DFT results

Calculations on Ti3Fe2Zn (P4/mmm, tetragonal) (at 2.5 GPa) with rMS-RPBEl yield an average DOS within approximately ±0.2 eV of the Fermi level of 0.354 states/eV per atom.

Calculations on RuIrGe2 (P4/mmm, tetragonal) (on the lattice of RuNiGe2) with HSE yield an average DOS within approximately ±0.2 eV of the Fermi level of 0.425 states/eV per atom and a Fermi velocity averaged over the Fermi surface of 5.660 10⁵ m/s.

Calculations on SrAu2In (R-3m, rhombohedral) with HSE yield an average DOS within approximately ±0.2 eV of the Fermi level of 0.389 states/eV per atom and a Fermi velocity averaged over the Fermi surface of 10.36 10⁵ m/s.

With TPSS, we obtain for ordered Hf0.5Ti0.5Mo (P4/mmm, tetragonal) an average DOS within approximately ±0.2 eV of the Fermi level of 1.665 states/eV per atom and a Fermi velocity averaged over the Fermi surface of 3.782 10⁵ m/s.